MnCr3V4O16 (space group No. 10) by r2SCAN+U => frequency of the strongest infrared line 637 cm⁻¹, strength of the strongest infrared line 5892 km/mol per formula unit, strength per volume of all the infrared lines 86.11 km/mol per Å³, share of the strongest infrared line in the strength of all 25 %, highest vibration at Γ, without the longitudinal shift 997 cm⁻¹
Li4Ni3Ti5O16 (space group No. 8) by r2SCAN+U (remark: with a line 100% as strong at 308 cm⁻¹) => frequency of the strongest infrared line 286 cm⁻¹
Sm2MgSe4 (space group Fd-3m) by DFT-r2SCAN (remark: with a line 86% as strong at 231 cm⁻¹) => frequency of the strongest infrared line 121 cm⁻¹
Ba4Fe2Se4I5 (space group No. 87) by DFT-r2SCAN (remark: with a line 98% as strong at 94 cm⁻¹) => frequency of the strongest infrared line 76 cm⁻¹